r2SCAN meta-GGA gives Li2Mg2Hf3N6 (space group C2/m, #12) a volume of 11.4 Å³ per atom.
r2SCAN meta-GGA predicts that AgSi2H2Br (space group P21/m, #11) has a volume of 20.3 Å³ per atom.
r2SCAN+rVV10 gives K6Bi2O (space group C2/m, #12) a volume of 34.5 Å³ per atom.
r2SCAN meta-GGA gives Hf3TiC4 (space group R-3m) a volume of 11.9 Å³ per atom.
r2SCAN meta-GGA predicts that SmCoGe2 (space group Immm, #71) has a volume of 17.9 Å³ per atom.
r2SCAN+rVV10 predicts that Ba2Bi12Te21 (space group R-3, #148) has a volume of 36.1 Å³ per atom.
r2SCAN+rVV10 predicts that Mo2Zn2C (space group P-3m1, #164) has a volume of 13.4 Å³ per atom.
r2SCAN meta-GGA gives ScZr5N4 (space group C2/m, #12) a volume of 14.5 Å³ per atom.
r2SCAN+rVV10 predicts that AgTaMoS4 (space group Cmcm) has a volume of 19.1 Å³ per atom.
r2SCAN+rVV10 predicts that Cd14TiTe16 (space group P-42m, #111) has a volume of 34.8 Å³ per atom.
r2SCAN meta-GGA predicts that Nb4Ni14TlSb2 (space group I4/mmm, #139) has a volume of 14.5 Å³ per atom.
r2SCAN meta-GGA gives Ag2ZnAlF7 weberite a volume of 12.6 Å³ per atom.
r2SCAN+rVV10 predicts that Zn3O2(CO3) (space group P-62m) (no spin) has a volume of 12.1 Å³ per atom.
r2SCAN meta-GGA predicts that LiZr2Ta2C3O2 (space group R-3m, #166) has a volume of 11.3 Å³ per atom.
r2SCAN meta-GGA gives Mo3OsPt2 (space group P21/m, #11) a volume of 15.0 Å³ per atom.
r2SCAN+rVV10 gives PdAlF7 (space group P21/c) a volume of 11.2 Å³ per atom.